{"compound": "isolated slab of 6 cation layers cut parallel to the (100) plane of β-Ga₂O₃ (space group C2/m)", "system": "indexed on a 12.2 × 3.0 × 5.8 Å cell, 2×1 cell, bare, doped with 1 Sn for Ga and 1 N for O per 35 Å² cell, dopants in the second cation layer", "method": "r²SCAN on r²SCAN+rVV10 geometries", "remark": "the same calculation in r2SCAN+rVV10 missed its lab check", "segregation energy from the film's middle (negative if favorable) [eV per Sn]": -0.092}